First-principles data

Formula & Symmetry & Functional & B_0 [GPa] & observed \\
\hline
Nb₄V₆Pt₅B₁₈ & P-3m1, trigonal & DFT-r2SCAN & 274 & - \\
In2BP3O12 & P63/m & DFT-r2SCAN & 67 & - \\
MoTeF₁₂ & P2₁/m, monoclinic & r²SCAN+rVV10 & 14 & - \\
HfGe₂O₆ & P-31m, trigonal & DFT-PBEsol & 231 & - \\
lithium iron nitride & Ibam, orthorhombic & DFT-r2SCAN & 94 & - \\
LiTaB₃ & R-3m, rhombohedral & DFT-r2SCAN & 89 & - \\
SrCa3Ni13 & R3m & DFT-r2SCAN & 109 & - \\
copper indium telluride & P2₁2₁2₁, orthorhombic & r²SCAN+rVV10 & 31 & CuInTe2 (chalcopyrite, I-42d): bulk modulus = 45.4 GPa \\
Ti2VSn2C2 & P-3m1 & DFT-r2SCAN & 126 & - \\
Na2Ho3Ir4Sn4Si6 & P4/mbm & DFT-PBEsol & 99 & - \\
NiIn₃ & P4₂/mnm, tetragonal & DFT-r2SCAN & 70 & - \\
AlN & Pm-3n & DFT-r2SCAN & 170 & AlN (hexagonal, P63mc): bulk modulus = 207.9 GPa \\